Calculated properties

r²SCAN predicts that a Zn atom (bonded to 5 O; to 4 O without the defect; 3.50 Å from the defect) at an O vacancy holding two H (charge 0; as two H on metals; the missing O was bonded to 1 In, 1 Ga and 2 Zn; nearest metals Ga at 1.9 Å, Zn at 2.1 Å, Zn at 3.1 Å, In at 3.3 Å and In at 3.4 Å) in amorphous InGaZnO4 cooled from the melt at 270 K/ps (remark: not checked against measurements; a learned potential made the glass; includes a lasting rearrangement of the glass; with the core hole its sign may differ) has a Zn 1s binding energy shift without final-state effects, relative to the Zn average in the defect-free film of -0.35 eV and a Zn 1s binding energy shift in the initial-state approximation, relative to the same atom without the defect of -0.07 eV.